DFT results

compound & space group & case & functional & remark & result \\
\hline
Mn₈Ge & No. 139 & ε_biax = -0.8% in the (001) plane & DFT (LDA) & - & electronic density of states near the Fermi level (within about 0.2 eV) 1.233 states/eV per atom \\
HfTaSnSe₆ & No. 156 & - & r2SCAN+D3(BJ) & - & electronic density of states near the Fermi level (within about 0.2 eV) 0.272 states/eV per atom \\
Sc₄InSnC₂ & No. 187 & in the unit cell of Ti₄InSnC₂ & r2SCAN+SOC & - & electronic density of states near the Fermi level (within about 0.2 eV) 0.271 states/eV per atom \\
Rh₅Cu₃ & No. 65 & - & WC & - & electronic density of states near the Fermi level (within about 0.2 eV) 1.360 states/eV per atom \\
Sc₂MnCuGe₄ & No. 38 & - & DFT-PBEsol & - & electronic density of states near the Fermi level (within about 0.2 eV) 0.542 states/eV per atom; spin polarization near the Fermi level -38.08 %; largest on-site spin moment 1.188 μ_B \\
TiCu₂Pt & No. 123 & in the unit cell of TiRu₂Pt & DFT (r2SCAN) & - & electronic density of states near the Fermi level (within about 0.2 eV) 0.844 states/eV per atom; average v_F 3.345 10⁵ m/s; spin polarization near the Fermi level 26.48 %; largest on-site spin moment 0.676 μ_B \\
V₂Al & No. 69 & - & AM05 & - & electronic density of states near the Fermi level (within about 0.2 eV) 0.877 states/eV per atom; average v_F 2.943 10⁵ m/s; structural energy difference relative to the I4/mmm form 35.15 meV/atom \\
ZrNi₃Ge₂Si₂ & No. 6 & shear strain of +5.4% between the [010] and [100] directions & DFT-PBEsol & - & electronic density of states near the Fermi level (within about 0.2 eV) 0.421 states/eV per atom; strain energy 7.679 meV/atom; stress in shear 3.303 GPa \\
HgSnBi2 & Fm-3m & at 4.5 GPa & revTPSS & doubtful & electronic density of states near the Fermi level (within about 0.2 eV) 0.631 states/eV per atom; average v_F 8.641 10⁵ m/s \\
Nb₃Cr & No. 71 & - & AM05 & - & electronic density of states near the Fermi level (within about 0.2 eV) 1.083 states/eV per atom; average v_F 4.015 10⁵ m/s \\
Zr₂VW₃ & No. 123 & - & DFT (r2SCAN) & - & electronic density of states near the Fermi level (within about 0.2 eV) 1.294 states/eV per atom \\
CoV₂S₆ & No. 12 & - & rev-vdW-DF2 & - & electronic density of states near the Fermi level (within about 0.2 eV) 0.730 states/eV per atom \\
La₂NiVO₆ & No. 148 & - & PBEsol+SOC & - & electronic density of states near the Fermi level (within about 0.2 eV) 0.505 states/eV per atom; largest on-site spin moment 1.379 μ_B; max. abs. orbital moment on a single atom 0.125 μ_B \\
CuNiAl & No. 156 & - & MS-B86bl & - & electronic density of states near the Fermi level (within about 0.2 eV) 0.690 states/eV per atom \\
FeNiAl₂ & No. 123 & - & HSE12s & - & electronic density of states near the Fermi level (within about 0.2 eV) 0.262 states/eV per atom; average v_F 6.215 10⁵ m/s \\
SnSi₈C & No. 160 & pressure: 6 GPa & DFT (r2SCAN) & - & electronic density of states near the Fermi level (within about 0.2 eV) 0.128 states/eV per atom \\